amorphous InGaZnO4, O atom (bonded to 2 In and 1 Ga; 3.61 Å from the defect) at an O vacancy (charge 0; the missing O was bonded to 3 In; nearest metals In at 1.7 Å, In at 1.8 Å, In at 2.1 Å, Zn at 3.1 Å and In at 3.2 Å) | r²SCAN (remark: not checked against measurements; a learned potential made the glass; with the core hole its sign may differ) | O 1s XPS binding energy shift (initial-state approximation) referenced to the mean of all O sites in the defect-free film 0.42 eV | change in the atom's initial-state O 1s binding energy on introducing the defect 0.23 eV
amorphous mixed oxide of indium, gallium and zinc in the atomic proportions 4:1:1, O atom (bonded to 4 In; 2.75 Å from the defect) at an O vacancy holding two H (charge +2; as one H on metal and a hydroxyl; the missing O was bonded to 3 In and 1 Zn; nearest metals Zn at 1.9 Å, In at 2.1 Å, In at 2.2 Å, In at 2.4 Å and In at 3.6 Å) | r²SCAN (remark: not checked against measurements; a learned potential made the glass; without the cell's charged background, about 0.2 eV higher per unit of positive charge; with the core hole its sign may differ) | O 1s XPS binding energy shift (initial-state approximation) referenced to the mean of all O sites in the defect-free film -0.27 eV | change in the atom's initial-state O 1s binding energy on introducing the defect 0.05 eV
amorphous In-Ga-O with In:Ga = 2:1, O atom (bonded to 3 In and 1 Ga; 2.69 Å from the defect) at interstitial H (charge -1; as H on metal; nearest metals In at 1.8 Å, In at 2.2 Å, In at 2.5 Å, In at 3.0 Å and In at 3.2 Å) | r²SCAN (remark: not checked against measurements; a learned potential made the glass; usually not the lowest form at this charge; includes a lasting rearrangement of the glass; without the cell's charged background, about 0.2 eV higher per unit of positive charge; with the core hole its sign may differ) | O 1s XPS binding energy shift (initial-state approximation) referenced to the mean of all O sites in the defect-free film 0.07 eV | change in the atom's initial-state O 1s binding energy on introducing the defect -0.01 eV